DFT results

DFT (PBEsol) gives a (0001)-oriented surface of TaNi₃ (space group R3̄m) (slab thickness = 12.8 Å) a surface energy of 2.44 J/m².
r2SCAN meta-GGA gives a neutral Cu interstitial in GaPO2S2 (space group P1) (36-atom cell) a M_tot per cell of 1 μ_B and a maximum local spin moment of 0.149 μ_B.
DFT-LDA predicts that MgSc₂SnO₆ (space group P3̄m1) has a calculated band gap of 0.74 eV.
PBEsol+SOC gives Rb₂AgFeF₆ (space group Fm3̄m) (remark: not the ground state) a maximum local spin moment of 4.093 μ_B and a largest magnitude of the atomic orbital moment μ_L of 0.012 μ_B.
DFT (PBEsol) predicts that a (112̄0)-oriented surface of In₂Al₂BAs₅ (space group R3m) (slab thickness = 4.0 Å) has a VBM depth below vacuum of 5.26 eV.
r2SCAN+SOC predicts that a neutral vacancy on the platinum sublattice in IrPtGe₂ (space group P2₁/m) (32-atom cell, μ_i = μ_i(pure element)) (remark: doubtful: it includes the strain energy of another functional's geometry) has an energy of formation of 1.63 eV.
DFT (PBEsol) predicts that oxygen replacing fluorine (next to 1 Na and 2 Y) in NaLiY₂F₈ (space group Cmcm) (1 out of 16) has a substitution energy E_sub of 4.20 eV.
DFT (PBEsol) gives PdCo₂NiGe₂ (space group P3m1) a net magnetization of 0.06 μB/atom.
HSE06 hybrid DFT predicts that a (0 1 0)-oriented surface of NiSbO₂ (space group C222₁) (slab thickness = 8.4 Å) (remark: doubtful) has a WF of 4.37 eV.
B1WC gives Ga substituting for W in SrWO4 (space group C2/c) (1 in 4) a calculated widest band gap in the vicinity of the Fermi level of 3.478 eV, a calculated E_LUMO − E_HOMO of 0.754 eV, a M_tot per cell of 3 μ_B and a maximum local spin moment of 0.645 μ_B.
AM05 predicts that gallium replacing silver in φ-AgIn₂ (space group I4/mcm) (1 out of 8) (remark: doubtful: it includes the strain energy of another functional's geometry) has a substitution energy E_sub of 0.15 eV.
HSE06 hybrid DFT gives CoPdNi₂ (space group P6̄m2) (remark: doubtful: it includes the strain energy of another functional's geometry) a formation energy per atom of 0.03 eV/atom.
HSE06 hybrid DFT predicts that a (1 0 0)-oriented surface of YBiV₂O₈ (space group I4̄m2) (slab thickness = 7.2 Å) has a conduction band minimum below the vacuum level of 3.51 eV.
DFT (PBEsol) predicts that neutral antisite lanthanum on the cobalt sublattice in LaCoGa₆ (space group P4/mmm) (32-atom cell, μ_i = μ_i(pure element)) has an energy of formation of 3.71 eV.
HSE06 hybrid DFT predicts that a neutral vacancy on the strontium sublattice in Sr₂IrPt₃Al₄ (space group P4̄m2) (30-site supercell) has a density of states within about 0.4 eV of the Fermi energy of 0.312 states/eV per atom.
r2SCAN meta-GGA predicts that Hf₂CuNi₅ (space group Pmm2) has a cell volume per atom of 12.9 Å³ per atom.
HISS gives a neutral vacancy on the oxygen sublattice (site 3 of 5) in Zr₂O (space group P312) (36-site supercell) a density of states within about 0.4 eV of the Fermi energy of 0.292 states/eV per atom.
DFT (PBEsol) gives bismuth replacing iron in Heusler Co₂FeSi (12.5% Bi substitution) a density of states within about 0.4 eV of the Fermi energy of 1.032 states/eV per atom, a spin polarization near the Fermi level of -61.75 %, a M_tot per cell of 38.85 μ_B and a maximum local spin moment of 2.742 μ_B.
r2SCAN meta-GGA gives a neutral La vacancy in LaRuRhAs2 (space group I-4m2) (25-atom cell, from the pure elements) an energy of formation of 3.30 eV.
HSE06 hybrid DFT predicts that antimony replacing chromium (site 1 of 2) in trichromium dicarbide (space group Cmcm) (1 out of 18) has a density of states within about 0.4 eV of the Fermi energy of 0.465 states/eV per atom.
GAM gives La₃Pt₄ZnCd₃ (space group Cm) (remark: doubtful: it includes the strain energy of another functional's geometry) a formation energy per atom of -0.52 eV/atom.
EAM (force field) gives Zr₅AlPb₂ (space group I4/mcm) (remark: doubtful: it relaxed to a cell whose proportions differ from the given one's by over 8%; without LO-TO splitting) a highest phonon wavenumber at q = 0 (without LO–TO splitting) of 304 1/cm.
DFT (PBEsol) gives a (0 1 0)-oriented surface of Sc₃AsTe₂ (space group C2/c) (slab thickness = 6.0 Å) a WF of 3.56 eV.
r2SCAN meta-GGA predicts that a neutral vacancy on the oxygen sublattice (site 1 of 2) in SrCaCr₂O₈ (space group I4̄m2) (36-site supercell) has a M_tot per cell of 2 μ_B and a maximum local spin moment of 0.894 μ_B.